Q: What does WC give for cubic InCoPdSc (No. 216)?
A: The DOS near EF (about ±0.2 eV) is 0.524 states/eV per atom, the average Fermi velocity is 4.285 10⁵ m/s, the spin polarisation in the vicinity of the Fermi level is 2.54 % and the largest atomic spin magnetic moment is 0.960 Bohr magnetons.

Task: estimate the HSE06 result for trigonal Ga₂InN₂As (No. 156) (biaxial ε∥ = +2.4%, (101̄0) plane).
Answer: DOS near EF (about ±0.2 eV) 0.062 states/eV per atom, strain energy 11.30 meV per atom and average in-plane stress (tensile positive) 4.838 GPa

Q: What does optPBE-vdW give for tetragonal W₃Ta₂Ti (No. 123)?
A: The DOS near EF (about ±0.2 eV) is 1.095 states/eV per atom.

Task: estimate the r2SCAN-L result for tetragonal PdCaN (No. 123).
Answer: DOS near EF (about ±0.2 eV) 0.564 states/eV per atom and average Fermi velocity 4.525 10⁵ m/s